First-principles data

compound; symmetry; case; method; remark; result
diamond cubic Si; Fd-3m; Ti migration by the interstitial mechanism, path: the lowest for long-range travel, charge +1; DFT-HSE06; the same calculation in r2SCAN missed its lab check; "migration volume ΔVm = ∂Em/∂P 8.8 Å^3; lowest slope of migration energy vs. tensile biaxial strain in the (001) plane among hop orientations -73 meV/%; maximum ∂Em/∂ε_biax over orientations, (001) plane, tensile strain positive -65 meV/%; min. dE_m/dε over orientations (uniaxial stress ∥ [110], tensile ε > 0) -76 meV/%; maximum strain derivative of the migration barrier over orientations, uniaxial stress along [110] (tensile strain positive) 8 meV/%"
gas-phase reaction HfCpCl3 + Si(OH)(NH2)3 → Hf(OSi(NH2)3)CpCl2 + HCl; -; "second reactant: a molecular model of a silanol on nitride; surface modeled: silicon nitride"; ωB97M-V//ωB97X-D3(BJ); "not checked against measurements; the saddle lies below the separated products; another of the model's groups binds in the highest saddle, which may lie too low"; H(TS) − H(separated reactants) at 298 K on the singlet (S = 0) surface -34.3 kJ mol⁻¹